Formula & Symmetry & System & Method & Mean distance from C to 3 Mo neighbours (for the defect's C) [Å] & Net spin moment [μB] \\
\hline
2H-MoS2 & P63/mmc & C on S's site next to Cl on S's site, 2H polytype, at the measured lattice, charge 0, C3v symmetry & DFT (r2SCAN) & 2.017 & 1 \\